CaPtSn2 (Immm), (001) surface by DFT (r2SCAN) -> surface energy σ 0.8 J/m2
As₄CsIrRu₃Sr (Pmm2) by DFT (r2SCAN) -> ΔEf -0.7 eV per atom
InNi₃S₂Sn (R-3m) by DFT (r2SCAN) -> modulus of elasticity in shear 42 GPa, tensile modulus 109 GPa
K₂Nb₃S₆(0001) slab (P6₃/mcm) by DFT (r2SCAN) -> surface energy σ 0.4 J/m2
ordered In₀.₅Ga₀.₅F₂ (Cc) by DFT (r2SCAN) -> mean atomic volume 15 Å^3/atom
lead tellurite (P4₁) by DFT (r2SCAN) -> self-trapped hole (STH) binding energy 0.41 eV, hole polaron level above the VBM 1.42 eV
CdTiO3 (R3c) by DFT (r2SCAN) -> theoretical density 6.12 g cm⁻³, E_hull (compound itself excluded from the hull) 30 meV atom⁻¹, E_coh 5.37 eV per atom [experiment: CdTiO3 (orthorhombic, Pnma): density = 6.5 g/cm³ (298 K)]
Ba₄O₈TeV₂ (I-42d) by DFT (r2SCAN) -> magnetic moment per atom 0.0 Bohr magnetons per atom